[HSE06] monoclinic hafnia (P21/c, #14), Sn-on-Hf substitution paired with a missing O atom, on the O site with 3 Hf neighbours at a mean 2.08 Å, net spin 0 μB at charge +2 and 1 μB at charge +1, in a metastable form at charge +1 (remark: one charge is never the lowest (negative U); such values missed their lab check): energy released on relaxing charge state +2 from the equilibrium geometry of charge state +1 to its own = 1.62 eV, mean number of phonons emitted (Huang–Rhys factor) on relaxing in charge state +2 from the charge +1 geometry = 52, effective vibrational energy ħΩ of the charge +2 state along the +2/+1 configuration coordinate = 28 meV, energy released on relaxing charge state +1 from the equilibrium geometry of charge state +2 to its own = 1.51 eV, mean number of phonons emitted (Huang–Rhys factor) on relaxing in charge state +1 from the charge +2 geometry = 47, effective vibrational energy ħΩ of the charge +1 state along the +2/+1 configuration coordinate = 28 meV
[r2SCAN] non-crystalline Ga2O3, Ga atom (bonded to 5 O; 3.92 Å from the defect) at interstitial H (charge -1; as H on metal; nearest metals Ga at 1.5 Å, Ga at 2.7 Å, Ga at 2.9 Å, Ga at 3.1 Å and Ga at 3.4 Å) (remark: not checked against measurements; a learned potential made the glass; usually not the lowest form at this charge; without the cell's charged background, about 0.2 eV higher per unit of positive charge; with the core hole its sign may differ): initial-state contribution to the Ga 1s binding energy shift from the average over Ga atoms in the defect-free film = -0.09 eV, initial-state gallium 1s core-electron binding energy minus that of the same atom without the defect = 0.05 eV
[r2SCAN] fcc Rh Σ3(111)[1-10] symmetrical tilt grain boundary with N solute, most stable interstitial site, one solute atom per 0.75 nm² (remark: this method missed its lab check): ΔE_seg from a bulk Rh interstitial site (negative = attractive) = 0.00 eV
[r2SCAN+rVV10] a free-standing (101) film of 8 cation layers cut from polar orthorhombic (Pca21) Hf0.5Zr0.5O2, polar axis c, Hf and Zr in alternate planes, with 5 H2O taken up on each face per 37 Å² cell (remark: not checked against measurements): cation sublattice layer spacing L1–L2 (L1 at the positive face of the polarization P) = 1.678 angstrom, cation sublattice layer spacing L2–L3 (L1 at the positive face of the polarization P) = 1.863 angstrom, cation sublattice layer spacing L3–L4 (L1 at the positive face of the polarization P) = 1.842 angstrom, cation sublattice layer spacing L4–L5 (L1 at the positive face of the polarization P) = 1.833 angstrom, cation sublattice layer spacing L5–L6 (L1 at the positive face of the polarization P) = 1.836 angstrom, cation sublattice layer spacing L6–L7 (L1 at the positive face of the polarization P) = 1.830 angstrom